DFT results

DFT (PBEsol) run on B20 RuGe (space group #198), biaxially strained by +1.5% in the (001) plane, cell otherwise fixed finished: minimum optical phonon frequency ω_min at the Γ point (imaginary modes negative) = 113.0 cm-1
SevenNet-0 (machine-learned potential) run on ScLuTa2O8 (space group Imm2) finished: minimum optical phonon frequency ω_min at the Γ point (imaginary modes negative) = 67.82 cm-1
DFT (PBE) run on GaLuO₃ (gallium lutetium oxide) (space group #44) finished: minimum optical phonon frequency ω_min at the Γ point (imaginary modes negative) = -124.9 cm-1
PET-MAD-S 1.6 (machine-learned potential) run on SrMgSe₂ (strontium magnesium selenide) (space group #166) finished: minimum optical phonon frequency ω_min at the Γ point (imaginary modes negative) = 119.1 cm-1
SevenNet-0 (machine-learned potential) run on intermetallic AuMgPt₄ (space group #174) finished: minimum optical phonon frequency ω_min at the Γ point (imaginary modes negative) = 55.74 cm-1
MACE-MPA-0 (machine-learned potential) run on intermetallic ScNbGa₂ (space group #47) finished: minimum optical phonon frequency ω_min at the Γ point (imaginary modes negative) = 79.75 cm-1
DFT (PBEsol) run on ScGaZnO₄ (scandium gallium zinc oxide) (space group #160), constrained to the InGaZnO₄ lattice finished: minimum optical phonon frequency ω_min at the Γ point (imaginary modes negative) = 102.7 cm-1
MACE-MPA-0 (machine-learned potential) run on CoNi₃Ge₂Si₂ (space group #6) finished: minimum optical phonon frequency ω_min at the Γ point (imaginary modes negative) = 122.8 cm-1
PET-OMat-S (machine-learned potential) run on D022 TaAl₃ (space group #139), uniaxial strain ε = -2% along [110] finished: minimum optical phonon frequency ω_min at the Γ point (imaginary modes negative) = 164.5 cm-1
PET-OMAD-S (machine-learned potential) run on Tl₂Se (thallium selenide) (space group #194), pressure: 0.5 GPa finished: minimum optical phonon frequency ω_min at the Γ point (imaginary modes negative) = 28.49 cm-1
DFT (PBE) run on WMoO₆ (tungsten molybdenum oxide) (space group #38), pressure: 1.5 GPa finished: minimum optical phonon frequency ω_min at the Γ point (imaginary modes negative) = 74.80 cm-1, one-third of the trace of the high-frequency dielectric tensor = 5.817, direction-averaged n(0) = 2.412
PET-MAD-S 1.6 (machine-learned potential) run on TiSe2, sheet finished: minimum optical phonon frequency ω_min at the Γ point (imaginary modes negative) = 54.33 cm-1
DFT (PBEsol) run on MoAg (space group Cmmm) finished: minimum optical phonon frequency ω_min at the Γ point (imaginary modes negative) = 71.71 cm-1
Stillinger-Weber (force field) run on CdHgSSe (space group #156), +1% biaxial strain parallel to (0001) finished: minimum optical phonon frequency ω_min at the Γ point (imaginary modes negative) = 67.66 cm-1
PET-OMat-S (machine-learned potential) run on intermetallic Co₉Ag (space group #38) finished: minimum optical phonon frequency ω_min at the Γ point (imaginary modes negative) = 121.9 cm-1
PET-OMat-S (machine-learned potential) run on Pt₆GeSi₂ (space group #174) finished: minimum optical phonon frequency ω_min at the Γ point (imaginary modes negative) = -26.97 cm-1
MACE-MPA-0 (machine-learned potential) run on Rh3Si2 (space group P-3m1), -2% biaxial strain in the (0001) plane finished: minimum optical phonon frequency ω_min at the Γ point (imaginary modes negative) = 176.9 cm-1
SevenNet-l3i5 (machine-learned potential) run on SnSiO₄ (space group #109) finished: minimum optical phonon frequency ω_min at the Γ point (imaginary modes negative) = -181.8 cm-1
DFT (PBE) run on Li₆CTe (space group #187) finished: minimum optical phonon frequency ω_min at the Γ point (imaginary modes negative) = -149.7 cm-1
DFT (PBE) run on In2PSb (space group P3m1) finished: minimum optical phonon frequency ω_min at the Γ point (imaginary modes negative) = 36.43 cm-1
PET-OMat-S (machine-learned potential) run on LiH₂OCl (space group #63), -0.75% biaxial strain parallel to (100) finished: minimum optical phonon frequency ω_min at the Γ point (imaginary modes negative) = -36.48 cm-1
PBE+D3 run on Al₂AsSb (space group #156) finished: minimum optical phonon frequency ω_min at the Γ point (imaginary modes negative) = 56.77 cm-1
PET-OMat-S (machine-learned potential) run on intermetallic FeIr₃Sn₄ (space group #146) (remark: not the ground state) finished: minimum optical phonon frequency ω_min at the Γ point (imaginary modes negative) = 64.45 cm-1
SevenNet-l3i5 (machine-learned potential) run on Sn₂ZrTiO₆ (tin zirconium titanium oxide) (space group #160) finished: minimum optical phonon frequency ω_min at the Γ point (imaginary modes negative) = 54.73 cm-1